Simulation summary

Task: estimate the transition-state theory on rev-vdW-DF2//r²SCAN+rVV10 result for the reaction O-[C3H9Si]* + MoO2Cl2 → O-MoO2Cl* + [C3H9Si]Cl at a full inhibitor layer of (dimethylamino)trimethylsilane (bound by SiMe3(NMe2) + H* → SiC3H9* + C2H7N; 3.4 per nm²), less one molecule per cell, on a-InGaZnO4 slab with 6.9 surface OH per nm² (1.16 nm² cell, gas at 10 Pa) (remark: not checked against measurements; an unconfirmed saddle; one patch of a glass that a learned potential made; other bonds change too; the slab has a lower form; with estimated vibrations).
Answer: log10 k_fwd (k_fwd in s⁻¹, adsorbed reactant) at 400 °C -0.6

Task: estimate the r²SCAN ΔSCF on HSE06 geometries result for a Hf atom (bonded to 1 H at 1.96 Å and 6 O at 2.00 to 2.42 Å; bonded to the added H; 0.4 Å into the amorphous HfO2 from the interface) at interstitial H (charge -1; 0.9 Å into the amorphous SiO2 from the interface) in a stack of a-HfO2/a-SiO2 stack (remark: atoms' shifts narrowly missed their lab check; one small model of the interface; the frozen core made Hf's shifts 21% too large in test molecules; not converged with the cell's size).
Answer: XPS binding-energy shift of Hf 4f from the same atom's defect-free value -0.45 eV

Q: What does r²SCAN+rVV10 give for the reaction Si-O + HF → Si-F + H-O of one molecule with one Si-O bond in Si27C18O45H54 supercell representing low-k OSG (SiCOH) with 2 terminal methyls per 3 Si (at one 1.64 Å bond picked for a low transition state, with the attacked Si bonded to 3 O and 1 C, and the leaving O to 2 Si at an angle of 127° to the bond) (remark: this method missed its lab check on reaction energies; the glass is a bond-switching model)?
A: The E(product) − E(empty glass) − E(free molecule) is -0.62 eV.

Task: estimate the r²SCAN-D4//ωB97X-D3(BJ) result for the gas-phase dissociation AsH2(OEt) → AsH(OEt) + H (remark: not checked against measurements).
Answer: dissociation energy at 0 K 2.89 eV